{"compound": "hydroxylated (101) face of α-cristobalite SiO2 with 4.9 OH nm⁻² present as single silanols", "system": "band of the O-H stretch of OH bonded to Si (2 modes per cell) at the reacting site before the step O-H* + SiMe2(NMe2)2 → O-SiMe(NMe2)2* + CH4, A_cell = 1.6 nm²", "method": "r²SCAN+rVV10", "average interatomic distance in the bonds that stretch [Å]": 0.964, "Cartesian force constant of the bonded pair projected onto the bond axis [eV/Å²]": 48.9}
{"compound": "pristine Si(001)(2×1)", "system": "band of the Si-C stretch of CH3 bonded to Si (mixed with the wag of SiH2 bonded to C and Ge; one mode per cell) at the reacting site after the step SiH3CH3(g) → SiH2CH3* + H* (at neighbouring atoms of two dimers in one row (bare Ge and bare Ge)), A_cell = 2.4 nm²", "method": "r²SCAN+rVV10", "remark": "the product may have lower forms", "average interatomic distance in the bonds that stretch [Å]": 1.871, "Cartesian force constant of the bonded pair projected onto the bond axis [eV/Å²]": 14.1, "proportion of the band due to the named motion [%]": 64}